## calcium thioaluminate (CaAl<sub>2</sub>S<sub>4</sub>) (I422, no. 97)
HSE06+BSE results
refractive index n at 589 nm with electron-hole interaction: 2.416

## BaMgAlSn2 (I-4m2), +1.5% shear strain between [001] and [100]
PET-MAD-S 1.6 (machine-learned potential) results
remark: without LO-TO splitting
maximum zone-center phonon frequency (no LO-TO splitting): 240 cm^-1

## Ga<sub>2</sub>Sc<sub>2</sub>YN<sub>5</sub> (I4/mmm, no. 139)
optB86b-vdW results
remark: doubtful: it includes the strain energy of another functional's geometry
formation energy from the elements: -1.2 eV/atom

## In<sub>5</sub>GaAs<sub>3</sub>Bi<sub>3</sub> (P3m1, no. 156)
PET-MAD-S 1.6 (machine-learned potential) results
remark: metallic, and in good metals electrons carry most of the heat; the lattice part leaves out scattering by electrons, so may be too high
lowest zone-centre optic mode frequency (negative when imaginary): 20.75 cm^-1
κ<sub>l</sub>,avg (300 K): 3.144 W/mK
phonon thermal conductivity κ<sub>ph</sub> in the plane normal to c at room temperature: 3.373 W/mK
c-axis κ<sub>lat</sub> at room temperature: 2.686 W/mK
average lattice thermal conductivity of the isotopically pure crystal at room temperature: 3.147 W/mK

## SnAu<sub>2</sub>BaTe<sub>4</sub> (I222, no. 23)
GAM results
remark: doubtful: it relaxed to a cell whose proportions differ from the given one's by over 8%
formation energy from the elements: -0.5 eV/atom

## Pd<sub>2</sub>Ca<sub>2</sub>Si (Immm, no. 71), at the lattice parameters of La<sub>2</sub>Pd<sub>2</sub>Si
r2SCAN+SOC results
remark: doubtful
density of states N(E) averaged over approximately E<sub>F</sub> ± 0.2 eV: 0.510 states/eV per atom

## Cd<sub>3</sub>Hg<sub>2</sub>S<sub>2</sub>Te<sub>3</sub> (Imm2, no. 44)
DFT (PBEsol) results
bulk modulus K: 48 GPa

## BiCu<sub>2</sub>CsCl<sub>6</sub> (R-3, no. 148), -3% strain along [0001], no Poisson relaxation
EV93 results
computed direct band gap: 2.222 eV